Compound & Symmetry & System & Theory & Remark & Result \\
\hline
rhombohedral Cu2Hg3Cl8 & R-3m & - & r²SCAN+rVV10 & - & formation energy from the elements -0.8 eV atom⁻¹ \\
4H-SiC sample with 10^17 aluminum impurity atoms per cubic centimeter, grown at an anion share of 0.7 and a temperature of 1600 °C & - & - & our DFT code (r²SCAN) & an upper limit & compensating charge density (log10 of the value in cm⁻³) 12 \\
monoclinic PbZrSi2O8 & P2/c & - & r²SCAN+rVV10 & - & calculated band gap Eg 1.4 eV \\
Zn-MOF-74 with Mg substituted at 1 of the six metal sites and Cl on the linker rings & - & - & our DFT code (PBE-D4) & - & −ΔE_ads(PH3) 94.7 kJ/mol; −ΔE_ads(CO2) 39.6 kJ/mol; largest cavity diameter (LCD) 9.69 angstrom; maximum free sphere diameter Df 8.6 angstrom \\
complex of germanium and an adjacent fourfold-coordinated vacancy in Y2O3 with Δμ(O) set to −3 eV & - & - & DFT-HSE06 & - & thermal ionisation energy of the first trapped electron 2.45 eV; optical trap depth E_opt for the first electron 4.55 eV \\
SnS, doped with 10^19.7 cm⁻³ Na, grown at 450 °C with anion share 1 & - & - & VASP (PBEsol with hybrid band edges) & - & log₁₀(p/cm⁻³) 19.70; compensating charge density (log10 of the value in cm⁻³) 13.65; thermodynamic supersaturation -0.149 eV \\
cubic Laves phase LaOs2 (111) surface & - & - & DFT-PBE & - & γ_surf 1.3 J/m2 \\
triclinic TaTe2Cl2 & P-1 & - & r²SCAN+rVV10 & - & mass density 6.29 g/cc; cohesive energy per atom 4.06 eV atom⁻¹ \\
GaAs, doped with 10^18.8 cm⁻³ Zn, grown at 475 °C with anion share 0.33 and 10^−1 bar of hydrogen, annealed at 475 °C & - & - & VASP (PBEsol with hybrid band edges) & - & log₁₀(p/cm⁻³) 18.80; acceptor level measured from the valence-band edge 0.0223 eV; thermodynamic supersaturation 0.0301 eV \\
orthorhombic calcium hafnium oxide & Pnma & - & DFT-r2SCAN & - & mass density 6.97 g/cc; energy above the convex hull of competing phases -38 meV atom⁻¹; cohesive energy per atom 7.05 eV atom⁻¹ \\
Cu3Pd/Cu(111) under +2% strain at 400 °C and 100 Pa & - & - & RPBE & counted from water less hydrogen & energy of adsorbed oxygen 1.10 eV \\
HfO2: monoclinic HfO2 with 1 Ti added, and 1 Hf and 1 O removed, structure 1e9887 & - & - & DFT-r2SCAN & - & total energy change from the initial state -0.67 eV \\
LuPt2Si2 & C2/m & ion: H, by: interstitial, directions: 1 & r²SCAN (on a learned potential's structures, which DFT didn't relax again where its forces were small, with any size correction from that potential's own relaxations) & - & Em (H_i, lowest-barrier path) 0.48 eV \\
rhombohedral MgTiN2 & R-3m & - & DFT-r2SCAN & - & calculated direct band gap 1.72 eV \\
hexagonal lanthanum monosulphide (10-10) surface & P63/mmc & - & DFT-r2SCAN & - & γ_surf 0.8 J/m2 \\
monoclinic germanous oxide & P21/c & - & vdW-DF3-opt2 & - & mean atomic volume 16 Å³ per atom \\
tetragonal NiBe2 & I4/mmm & - & DFT-PBE & - & total magnetic moment per atom 0.0 μB per atom \\
monoclinic Ca2(BF4)F3 & C2/m & - & PBEsol ΔSCF & - & Stokes shift of the Ce³⁺ emission 0.22 eV \\
cubic ordered Cs0.75Rb0.25H & Im-3m & - & r²SCAN+rVV10 & - & mass density 3.95 g/cc; energy above the convex hull of competing phases 14 meV atom⁻¹; cohesive energy per atom 1.85 eV atom⁻¹ \\
orthorhombic Ba3PtO & Cmcm & - & r²SCAN+rVV10 & - & total magnetic moment per atom 0.0 μB per atom \\
orthorhombic ScRhSi & Pnma & - & DFT-r2SCAN & - & mass density 6.12 g/cc; energy above the convex hull of competing phases -78 meV atom⁻¹; cohesive energy per atom 5.89 eV atom⁻¹; electronic DOS g(EF) 0.35 per eV per atom \\
tetragonal LaZrSi & P4/nmm & - & DFT-r2SCAN & - & mass density 5.64 g/cc; cohesive energy per atom 5.41 eV atom⁻¹; electronic DOS g(EF) 0.797 per eV per atom \\
trigonal Hg3UCl12 (0001) surface & P-31m & - & DD-RSH-CAM, with the vacuum from r²SCAN+rVV10 & - & DD-RSH-CAM ionization potential 9.43 eV; depth of the DD-RSH-CAM conduction band minimum below the vacuum level 4.76 eV \\
tetragonal LaNi2Si2 (112) surface & I4/mmm & spin-unpolarized & r²SCAN+rVV10 & - & γ_surf 1.6 J/m2 \\
tetragonal LiTiO2 & I41/amd & - & DFT-PBE & - & mean atomic volume 9 Å³ per atom \\
rhombohedral Ra3LaCoO6 & R-3c & - & DFT-r2SCAN & - & formation energy from the elements -2.6 eV atom⁻¹ \\
0.95 µm InP film with a doping density of 1 × 10^15 cm^-3 & - & - & PBE bands matched to HSE06, with golden-rule ionisation and PBE phonon scattering in an energy-diffusion equation & - & field strength for a hole impact ionisation rate of 10⁴ per cm 0.392 MV/cm \\
KLiWO4 & P63 & - & DFT-r2SCAN & - & mean atomic volume 17 Å³ per atom \\
Li-doped (10^15.4 cm⁻³) MgTe alloyed with 45% ZnTe and grown at 700 °C with an anion share of 1 & - & - & VASP (PBEsol with hybrid band edges) & - & log₁₀(p/cm⁻³) 15.33; compensating charge density (log10 of the value in cm⁻³) 14.29; thermodynamic supersaturation -1.01 eV \\
cubic La3Y (100) surface & Pm-3m & - & DFT-PBE & - & γ_surf 0.8 J/m2 \\
orthorhombic ThBrF3 & Pnma & - & an optimally tuned hybrid (PBE-based, with a spin-orbit correction) & - & calculated difference between the minimum direct gap and the fundamental gap with the optimally tuned hybrid functional 0.00 eV \\
cubic SrF2 & Fm-3m & - & r²SCAN+rVV10 & - & self-trapped hole (STH) binding energy 1.63 eV; ε_STH − ε_VBM 4.42 eV \\